Simulation summary

At the harmonic transition-state theory on r2SCAN+rVV10//rev-vdW-DF2 level, Ti(C$_{2}$H$_{4}$)Br$_{3}$* dissociation to TiBr$_{3}$* + C$_{2}$H$_{4}$* on Al$_{3}$Ti(110)-Al (remark: the same calculation in rev-vdW-DF2 missed its lab check on barriers; may include the slab's own magnetism) shows a log10 of the forward rate coefficient in s⁻¹ at 200 °C of 7.7, a log10 of the forward rate coefficient in s⁻¹ at 300 °C of 8.7 and a log10 of the forward rate coefficient in s⁻¹ at 400 °C of 9.4.
According to harmonic transition-state theory on RPBE//rev-vdW-DF2, CH$_{3}$CO(a) → CH$_{2}$CO(a) + H(a) on the Ru(10$\bar{1}$5) facet has a log10 of the forward rate coefficient in s⁻¹ at 200 °C of 6.3, a log10 of the forward rate coefficient in s⁻¹ at 300 °C of 7.4, a log10 of the forward rate coefficient in s⁻¹ at 400 °C of 8.1 and a log₁₀(k_−1/s⁻¹), reverse step, per site with θ = 1 for each reacting adsorbate, T = 300 °C of 7.2.
At the harmonic transition-state theory on optB88-vdW//rev-vdW-DF2 level, the reaction Cu(hfac)2* → Cu(CF3C(O)CC(CF3)O)(hfac)* + H* on Al-terminated θ-CuAl2(001) precovered with 2.7 CH3 per nm² (1.83 nm² cell, hfac: hexafluoroacetylacetonate) (remark: the same calculation in rev-vdW-DF2 missed its lab check on clean surfaces' barriers; the surface itself rearranges; it may split as it lands; the barrier may be too high, as the path starts above the reactants' lowest state; may be too fast, as any rise to the separated fragments isn't counted) shows a log10 of the forward rate coefficient in s⁻¹ at 200 °C of -11.2, a log10 of the forward rate coefficient in s⁻¹ at 300 °C of -6.9 and a log10 of the forward rate coefficient in s⁻¹ at 400 °C of -3.9.
At the harmonic transition-state theory on rev-vdW-DF2 level, the reaction Rh(CO)2* → Rh(CO)* + CO* on Rh(211) (remark: this method missed its lab check on barriers) shows a log10 of the forward rate coefficient in s⁻¹ at 200 °C of 10.4, a log10 of the forward rate coefficient in s⁻¹ at 300 °C of 10.7, a log10 of the forward rate coefficient in s⁻¹ at 400 °C of 11.0 and a log₁₀(k_−1/s⁻¹), reverse step, per site with θ = 1 for each reacting adsorbate, T = 300 °C of 9.5.
At the harmonic transition-state theory on rev-vdW-DF2 level, the reaction CH3N* → CH2N* + H* on Al/Ir-terminated IrAl(110) (remark: this method missed its lab check on barriers) shows a log10 of the forward rate coefficient in s⁻¹ at 200 °C of 5.2, a log10 of the forward rate coefficient in s⁻¹ at 300 °C of 6.6, a log10 of the forward rate coefficient in s⁻¹ at 400 °C of 7.5 and a log₁₀(k_−1/s⁻¹), reverse step, per site with θ = 1 for each reacting adsorbate, T = 300 °C of 3.0.
At the harmonic transition-state theory on rev-vdW-DF2 level, SiCl* + * → Cl* + Si* on Co(0001), with * a surface site (remark: this method missed its lab check on barriers) shows a log10 of the forward rate coefficient in s⁻¹ at 200 °C of 7.7, a log10 of the forward rate coefficient in s⁻¹ at 300 °C of 8.6, a log10 of the forward rate coefficient in s⁻¹ at 400 °C of 9.2 and a log₁₀(k_−1/s⁻¹), reverse step, per site with θ = 1 for each reacting adsorbate, T = 300 °C of 8.0.
At the harmonic transition-state theory on RPBE//rev-vdW-DF2 level, the reaction MoO2Cl* → MoO2* + Cl* on Si-terminated tetragonal MoSi2(112) (remark: the surface itself rearranges) shows a log10 of the forward rate coefficient in s⁻¹ at 200 °C of 8.4, a log10 of the forward rate coefficient in s⁻¹ at 300 °C of 9.1, a log10 of the forward rate coefficient in s⁻¹ at 400 °C of 9.6 and a log₁₀(k_−1/s⁻¹), reverse step, per site with θ = 1 for each reacting adsorbate, T = 300 °C of 5.2.
At the harmonic transition-state theory on rev-vdW-DF2 level, the reaction AlH2* → AlH* + H* on Al/Sc-terminated Al3Sc(111) (remark: this method missed its lab check on barriers) shows a log10 of the forward rate coefficient in s⁻¹ at 200 °C of 8.5, a log10 of the forward rate coefficient in s⁻¹ at 300 °C of 9.3, a log10 of the forward rate coefficient in s⁻¹ at 400 °C of 9.9 and a log₁₀(k_−1/s⁻¹), reverse step, per site with θ = 1 for each reacting adsorbate, T = 300 °C of 8.6.
According to harmonic transition-state theory on r2SCAN+rVV10//rev-vdW-DF2, the fragmentation of surface-bound CH$_{2}$NH into CH$_{2}$ and NH adsorbates on NiSi(010) (Ni and Si in the terminating layer, unit cell edges b < a < c) (remark: the same calculation in rev-vdW-DF2 missed its lab check on barriers) has a log10 of the forward rate coefficient in s⁻¹ at 200 °C of -5.7, a log10 of the forward rate coefficient in s⁻¹ at 300 °C of -2.3, a log10 of the forward rate coefficient in s⁻¹ at 400 °C of 0.1, a log₁₀(k_−1/s⁻¹), reverse step, per site with θ = 1 for each reacting adsorbate, T = 300 °C of -8.6 and a log10 γ at 300 °C, γ = reaction probability per gas-surface collision of 0.0.
According to harmonic transition-state theory on RPBE//rev-vdW-DF2, the reaction MoOCl3* → MoOCl2* + Cl* on Mo(110) (remark: it probably has a faster way to split) has a log10 of the forward rate coefficient in s⁻¹ at 200 °C of 10.6, a log10 of the forward rate coefficient in s⁻¹ at 300 °C of 10.9, a log10 of the forward rate coefficient in s⁻¹ at 400 °C of 11.1, a log₁₀(k_−1/s⁻¹), reverse step, per site with θ = 1 for each reacting adsorbate, T = 300 °C of 5.9 and a log10 γ at 300 °C, γ = reaction probability per gas-surface collision of 0.0.
According to harmonic transition-state theory on optB88-vdW//rev-vdW-DF2, the reaction NHNH* → 2 NH* on N-terminated ε-TaN(10-11) (remark: the same calculation in rev-vdW-DF2 missed its lab check on barriers) has a log10 of the forward rate coefficient in s⁻¹ at 200 °C of 5.3, a log10 of the forward rate coefficient in s⁻¹ at 300 °C of 6.7, a log10 of the forward rate coefficient in s⁻¹ at 400 °C of 7.8, a log₁₀(k_−1/s⁻¹), reverse step, per site with θ = 1 for each reacting adsorbate, T = 300 °C of -12.9 and a log10 γ at 300 °C, γ = reaction probability per gas-surface collision of 0.0.
At the harmonic transition-state theory on optB88-vdW//rev-vdW-DF2 level, AlHI$_{2}$* → AlHI* + I* on Al/Ni-terminated NiAl(110) (remark: the same calculation in rev-vdW-DF2 missed its lab check on barriers) shows a log10 of the forward rate coefficient in s⁻¹ at 200 °C of 11.0, a log10 of the forward rate coefficient in s⁻¹ at 300 °C of 11.3, a log10 of the forward rate coefficient in s⁻¹ at 400 °C of 11.4, a log₁₀(k_−1/s⁻¹), reverse step, per site with θ = 1 for each reacting adsorbate, T = 300 °C of 11.2 and a log10 γ at 300 °C, γ = reaction probability per gas-surface collision of 0.0.